Simulation summary

wolfram (W) in Im-3m, #229, interstitial O diffusion, exposed to O₂ at 1 bar, extrapolated from infinite dilution, ignoring compound formation / RPBE + harmonic transition-state theory on rescaled r2SCAN geometries and vibrations (remark: the same calculation in r2SCAN missed its lab check on diffusivities) / log10 of the permeability in atoms/(m s) (100 °C): -1.4 / log10 of the permeability in atoms/(m s) (400 °C): 7.1 / log10 of the permeability in atoms/(m s) (800 °C): 11.1